a shorted capacitor of tetragonal (P4mm) PbTiO3 (001) between Pt(001) electrodes, 17 cation planes thick, ending in PbO, fcc Pt strained to fit the film, single domain, with Ba in place of all the outermost cations at its top interface, polarized toward the top interface, planes counted from the interface that the polarization points away from / r²SCAN+rVV10 (remark: not checked against measurements) / local cation–anion polar displacement normal to the interface at cation plane 7 0.34 Å / local cation–anion polar displacement normal to the interface at cation plane 8 0.26 Å / local cation–anion polar displacement normal to the interface at cation plane 9 0.33 Å / local cation–anion polar displacement normal to the interface at cation plane 10 0.26 Å / local cation–anion polar displacement normal to the interface at cation plane 11 0.34 Å / local cation–anion polar displacement normal to the interface at cation plane 12 0.26 Å
Al(111)/wz-Al₀.₆₇Sc₀.₃₃N(0001)/Al(111) heterostructure under short-circuit conditions, 8 cation planes thick, ordered alloy with zigzag chains of the rarer cation, fcc Al strained to fit the film, abrupt single-domain model, with 1 N removed and 1 O added for each outermost cation at its top interface, polarized toward the top interface, planes counted from the interface that the polarization points away from / r²SCAN+rVV10 (remark: not checked against measurements; an electrode reconstructed) / local cation–anion polar displacement normal to the interface at cation plane 7 0.44 Å
short-circuited SrRuO₃/BaTiO₃/SrRuO₃ (001) capacitor with a tetragonal P4mm film and SrO-terminated electrodes, 17 cation planes thick, ending in TiO2, at -0.6% biaxial strain, cubic perovskite SrRuO3 strained to fit the film, abrupt single-domain model, planes counted from the interface that the polarization points away from / r²SCAN+rVV10 (remark: not checked against measurements) / local cation–anion polar displacement normal to the interface at cation plane 7 0.11 Å / local cation–anion polar displacement normal to the interface at cation plane 8 0.08 Å / local cation–anion polar displacement normal to the interface at cation plane 9 0.11 Å / local cation–anion polar displacement normal to the interface at cation plane 10 0.08 Å / local cation–anion polar displacement normal to the interface at cation plane 11 0.11 Å / local cation–anion polar displacement normal to the interface at cation plane 12 0.08 Å
wurtzite Al₀.₆₇Sc₀.₃₃N(0001) film sandwiched between Ti-terminated TiN(111) electrodes under short-circuit conditions, 16 cation planes thick, ordered alloy with zigzag chains of the rarer cation, rock-salt TiN strained to fit the film, abrupt single-domain model, planes counted from the interface that the polarization points away from / r²SCAN+rVV10 (remark: not checked against measurements; the electrode is strained by up to 5.6%) / local cation–anion polar displacement normal to the interface at cation plane 7 0.52 Å / local cation–anion polar displacement normal to the interface at cation plane 8 0.52 Å / local cation–anion polar displacement normal to the interface at cation plane 9 0.52 Å / local cation–anion polar displacement normal to the interface at cation plane 10 0.52 Å / local cation–anion polar displacement normal to the interface at cation plane 11 0.52 Å / local cation–anion polar displacement normal to the interface at cation plane 12 0.52 Å
shorted capacitor of wurtzite Al0.67Sc0.33N (0001) on Pt(111) and under Ti-ended TiN(111), 8 cation planes thick, ordered alloy with zigzag chains of the rarer cation, fcc Pt and rock-salt TiN strained to fit the film, abrupt single-domain model, polarized toward the top interface, planes counted from the interface that the polarization points away from / r²SCAN+rVV10 (remark: not checked against measurements; the top electrode is strained by up to 5.6%) / local cation–anion polar displacement normal to the interface at cation plane 7 0.49 Å / local cation–anion polar displacement normal to the interface at cation plane 8 0.53 Å
wurtzite Al₀.₆₇Sc₀.₃₃N(0001) film sandwiched between Ti-terminated TiC(111) electrodes under short-circuit conditions, 8 cation planes thick, ordered alloy with zigzag chains of the rarer cation, rock-salt TiC strained to fit the film, abrupt single-domain model, planes counted from the interface that the polarization points away from / r²SCAN+rVV10 (remark: not checked against measurements; the electrode is strained by up to 7.1%) / local cation–anion polar displacement normal to the interface at cation plane 7 0.47 Å / local cation–anion polar displacement normal to the interface at cation plane 8 0.42 Å
a shorted capacitor of wurtzite Al0.67Sc0.33N (0001) between Pt(111) electrodes, 8 cation planes thick, ordered alloy with zigzag chains of the rarer cation, fcc Pt strained to fit the film, abrupt single-domain model, with 2/3 N added for each outermost cation at its top interface, polarized away from the top interface, planes counted from the interface that the polarization points away from / r²SCAN+rVV10 (remark: not checked against measurements; an electrode reconstructed) / local cation–anion polar displacement normal to the interface at cation plane 7 0.50 Å / local cation–anion polar displacement normal to the interface at cation plane 8 0.55 Å
short-circuited MIM structure (insulator: wurtzite AlN(0001), electrodes: MoSi₂(110)), 8 cation planes thick, tetragonal MoSi2 strained to fit the film, abrupt single-domain model, polarized from bottom to top, with one N moved from the film's outermost layer into the electrode at the bottom interface, one per 75 Å², neutral cell, planes counted from the interface that the polarization points away from / r²SCAN+rVV10 (remark: not checked against measurements; an electrode reconstructed) / local cation–anion polar displacement normal to the interface at cation plane 7 0.59 Å / local cation–anion polar displacement normal to the interface at cation plane 8 0.62 Å